Simulation summary

compound & symmetry & case & theory & remark & vertical shift from the bulk lattice site (positive towards the vacuum) [Å] & lateral atomic relaxation from the bulk-truncated position [Å] & q_Bader [e] & shortest Ru-Al interatomic distance [Å] & local magnetic moment [Bohr magnetons] \\
\hline
RuAl (ruthenium aluminide) & Pm-3m & (2 1 0) face, Al termination, Ru site 0.52 Å deeper than the outermost atom, 16.0 Å slab with Ru-terminated back face, cleaved at a 0.67 Å interplanar gap, geometry optimized with 1×1 periodicity & r2SCAN meta-GGA & r2SCAN probably overstates the clean faces' magnetism & -0.02 & 0.09 & -1.96 & 2.459 & 0.05 \\